Computed values

We ran r2SCAN molecular dynamics on the recoil ejection of HfS4 from the surface of reconstruction of clean monoclinic HfO₂(001) in which S was then put in place of O at 8.5 per nm² (kick along the outward normal to the group HfS4 as a whole with ligands that it shared with its neighbours, which has 2 Hf-O and 7 S-Hf bonds to the surface and whose Hf lies 1.38 Å below the highest atom, 1.06 nm² cell at 0 K, one trajectory after a recoil of 17.59 eV, the departing fragment being the kicked atoms with any ligands that hung on them, less any that have broken away) and found that its force opposing the fragment's departure at 16.07 fs is 9.27 eV/Å, its force opposing the fragment's departure at 35.16 fs is 8.92 eV/Å, its force opposing the fragment's departure at 57.25 fs is 6.66 eV/Å, its force opposing the fragment's departure at 86.79 fs is 0.67 eV/Å, its force opposing the fragment's departure at 119.79 fs is 4.81 eV/Å and its force opposing the fragment's departure at 140.79 fs is 3.92 eV/Å.